Formula & Space group & Functional & Result \\
\hline
AlCo$_{2}$Lu$_{2}$ & Immm, #71 & r2SCAN & bulk resistivity times mean free path along the axis where the product is largest 25.5 ×10⁻¹⁶ Ω m² \\
La$_{3}$PtRu & Pnma, #62 & r2SCAN & bulk resistivity times mean free path along the axis where the product is largest 34.0 ×10⁻¹⁶ Ω m² \\
IrNiRuTa & Pmmm, #47 & r2SCAN & bulk resistivity times mean free path along the axis where the product is largest 14.3 ×10⁻¹⁶ Ω m² \\
Au4In3Ga4 & Immm & r2SCAN & bulk resistivity times mean free path along the axis where the product is largest 16.2 ×10⁻¹⁶ Ω m² \\
MnTa$_{4}$W$_{3}$ & P4/mmm, #123 & r2SCAN & bulk resistivity times mean free path along the axis where the product is largest 15.4 ×10⁻¹⁶ Ω m² \\
NiPd$_{2}$Sn$_{8}$ & P$\bar{1}$, #2 & r2SCAN & bulk resistivity times mean free path along the axis where the product is largest 19.0 ×10⁻¹⁶ Ω m² \\
LaInAl3 & Imma & r2SCAN & bulk resistivity times mean free path along the axis where the product is largest 26.2 ×10⁻¹⁶ Ω m² \\
CaPdSi & Imm2, #44 & r2SCAN & bulk resistivity times mean free path along the axis where the product is largest 39.0 ×10⁻¹⁶ Ω m² \\
CuHf$_{10}$Sb$_{5}$ & I422, #97 & r2SCAN & bulk resistivity times mean free path along the axis where the product is largest 49.6 ×10⁻¹⁶ Ω m² \\
Al$_{4}$Ni$_{3}$Pd & P4/mmm, #123 & r2SCAN & bulk resistivity times mean free path along the axis where the product is largest 8.74 ×10⁻¹⁶ Ω m² \\
GaHfZn$_{2}$Zr & Amm2, #38 & r2SCAN & bulk resistivity times mean free path along the axis where the product is largest 23.0 ×10⁻¹⁶ Ω m² \\
GaMg$_{4}$ & Imma, #74 & r2SCAN & bulk resistivity times mean free path along the axis where the product is largest 13.2 ×10⁻¹⁶ Ω m² \\
Au$_{6}$ScZn$_{8}$ & R$\bar{3}$, #148 & r2SCAN & bulk resistivity times mean free path along the axis where the product is largest 20.8 ×10⁻¹⁶ Ω m² \\
AuLa$_{2}$Pd$_{4}$Sb$_{3}$ & P$\bar{4}$m2, #115 & r2SCAN & bulk resistivity times mean free path along the axis where the product is largest 55.4 ×10⁻¹⁶ Ω m² \\
LaPd$_{2}$ & Cmcm, #63 & r2SCAN & bulk resistivity times mean free path along the axis where the product is largest 30.7 ×10⁻¹⁶ Ω m² \\
CrNb$_{3}$Ru$_{2}$ & Cmmm, #65 & r2SCAN & bulk resistivity times mean free path along the axis where the product is largest 18.0 ×10⁻¹⁶ Ω m² \\
In$_{3}$MgSr & I$\bar{4}$m2, #119 & r2SCAN & bulk resistivity times mean free path along the axis where the product is largest 46.1 ×10⁻¹⁶ Ω m² \\
La3Pd4Si2 & C2/m & r2SCAN & bulk resistivity times mean free path along the axis where the product is largest 30.5 ×10⁻¹⁶ Ω m² \\
CoCu$_{3}$Zr$_{4}$ & Pmm2, #25 & r2SCAN & bulk resistivity times mean free path along the axis where the product is largest 56.4 ×10⁻¹⁶ Ω m² \\
Al$_{3}$IrLa & I4mm, #107 & r2SCAN & bulk resistivity times mean free path along the axis where the product is largest 24.1 ×10⁻¹⁶ Ω m² \\
SeTeTi & C2/m, #12 & r2SCAN+rVV10 & bulk resistivity times mean free path along the axis where the product is largest 232 ×10⁻¹⁶ Ω m² \\
GaTiZr & P6$_{3}$/mmc, #194 & r2SCAN & bulk resistivity times mean free path along the axis where the product is largest 17.4 ×10⁻¹⁶ Ω m² \\
BaCa$_{2}$Zn$_{3}$ & P4/mmm, #123 & r2SCAN & bulk resistivity times mean free path along the axis where the product is largest 22.7 ×10⁻¹⁶ Ω m² \\
Fe$_{2}$HfSi$_{2}$ & Pbcm, #57 & r2SCAN & bulk resistivity times mean free path along the axis where the product is largest 48.0 ×10⁻¹⁶ Ω m² \\
InSe$_{4}$Y$_{5}$ & I4/m, #87 & r2SCAN+rVV10 & bulk resistivity times mean free path along the axis where the product is largest 26.8 ×10⁻¹⁶ Ω m² \\
CGaTi$_{3}$ & Pmmm, #47 & r2SCAN & bulk resistivity times mean free path along the axis where the product is largest 37.6 ×10⁻¹⁶ Ω m² \\
AgS$_{8}$Ta$_{4}$ & P6$_{3}$/mmc, #194 & r2SCAN & bulk resistivity times mean free path along the axis where the product is largest 215 ×10⁻¹⁶ Ω m² \\
Y8SiBi5 & I-4 & r2SCAN+rVV10 & bulk resistivity times mean free path along the axis where the product is largest 59.7 ×10⁻¹⁶ Ω m²; spin polarization P of the electric current 87 % \\
Rh$_{2}$Ta & Pnma, #62 & r2SCAN & bulk resistivity times mean free path along the axis where the product is largest 30.8 ×10⁻¹⁶ Ω m² \\
Sr2Cu4GeSb3 & P-4m2 & r2SCAN & bulk resistivity times mean free path along the axis where the product is largest 36.8 ×10⁻¹⁶ Ω m² \\
Al$_{2}$Au$_{5}$Zn$_{2}$ & C2/m, #12 & r2SCAN & bulk resistivity times mean free path along the axis where the product is largest 12.2 ×10⁻¹⁶ Ω m² \\
Ga$_{2}$Pd$_{4}$Sc$_{3}$ & C2/m, #12 & r2SCAN & bulk resistivity times mean free path along the axis where the product is largest 30.8 ×10⁻¹⁶ Ω m² \\